Calculated properties

Compound & System & Functional & Remark & Minimum nonbonded N(ads)···H(surf) distance [Å] \\
\hline
Sn(NMe2)4 adsorbed on Ge(100)-(2×1), with one H on each dimer atom & non-dissociative adsorption, θ = 0.78 nm⁻² & r2SCAN+rVV10 & at best metastable, as a reacted form is lower in r2SCAN+rVV10 & 2.39 \\